DFT results

With HSE06, we obtain for the carbon interstitial (C_i) in the vicinity of the SiO₂–4H-SiC(112̄0) interface (in amorphous SiO₂, 4.6 Å from interface 2, coordinated by 1 O and 1 Si in charge state +2 and by 1 O and 2 Si in charge state -2) (remark: one site in one model) a total spin magnetization in charge state 0 of 0.00 μB, a d(C–O), shortest bond of the C atom, q = 0 of 1.218 Å and an IAO-based partial atomic charge on C at total charge 0 of -0.21 e.

Calculations on the reaction Rh(C2H4)2(Cp)* → Rh(cyclo[CCHCHCHCH])(C2H4)2* + H* on Rh(211) precovered with 7.3 CO per nm² (periodic surface cell of 1.78 square nanometres) with harmonic transition-state theory on rev-vdW-DF2 (remark: this method missed its lab check on clean surfaces' barriers; may be too fast, as any rise to the separated fragments isn't counted) yield a log10 γ (reaction probability per gas-phase collision with the surface, no blocking by the layer, 300 °C) of 0.0.

With RPBE + harmonic transition-state theory on rescaled rev-vdW-DF2 geometries and vibrations, we obtain for outward diffusion of N at the W(110) surface (the most weakly bound atom of an adsorbed layer of 10.5 N atoms/nm² (6 per cell), with the others left on the surface, from its most stable site up to 2.15 Å deep to that on the surface) (remark: not checked against measurements; the saddle leads to a state with another adatom moved) a lg(k/s⁻¹) at 200 °C of 0.9, a lg(k/s⁻¹) at 300 °C of 3.0 and a lg(k/s⁻¹) at 400 °C of 4.5.

With detailed balance with unit sticking on optB88-vdW//rev-vdW-DF2, we obtain for Al(Me-amd)I2 adsorbed on Al-terminated Ni2Al3(10-11) (Me-amd: N,N'-dimethylacetamidinate) (remark: the same calculation in rev-vdW-DF2 missed its lab check on binding energies; an adsorbate has partly split; some starts fell apart, so it may be short-lived) a log10(kd/s⁻¹) for desorption at 200 °C of -9.0, a log10(kd/s⁻¹) for desorption at 300 °C of -3.7 and a log10(kd/s⁻¹) for desorption at 400 °C of -0.1.

With r²SCAN, we obtain for an In atom (with a share of the trapped electrons; neighbours O at 2.14, 2.20, 2.33, 2.37 and 2.43 Å; nearest metal Zn at 2.90 Å; 1.94 Å from the defect) at an O vacancy (charge 0; the missing O was bonded to 2 In and 2 Zn; nearest metals Zn at 1.7 Å, In at 1.9 Å, In at 2.3 Å, Zn at 2.3 Å and Zn at 2.9 Å) in amorphous In-Zn oxide (In:Zn = 1:5) (remark: a learned potential made the glass; it may ionize in a larger cell) a sphere-projected s population difference for the same atom (defective minus defect-free) of 0.09.

Calculations on an extra N atom in amorphous Ru50Ta50 (mean over cells, without zero-point energy) with r²SCAN (remark: not checked against measurements; a most stable site has a host atom moved to another place, and a lower one may have been missed; for H in metallic glasses such barriers are mostly above the measured ones; a learned potential made the glass) yield an activation energy for diffusion of 1.82 eV.

With ωB97M-V//ωB97X-D3(BJ), we obtain for the reactant complex for gas-phase oxidative addition of CH₄ to Co(CO)₃ to give CoH(CH₃)(CO)₃ (spin-1/2 state) (remark: not checked against measurements) a ΔH(298 K) relative to separated reactants of 4.4 kJ mol⁻¹.

Calculations on (Ca, Ta) co-doped monoclinic Hf₀.₅Zr₀.₅O₂ (P21/c) with 3.12% Ca and 6.25% Ta on the cation sites (fully relaxed Zr₁₅Hf₁₄Ta₂CaO₆₄ supercell, one special quasi-random structure) with r²SCAN (remark: not checked against measurements) yield a mean optical dielectric constant of 4.73.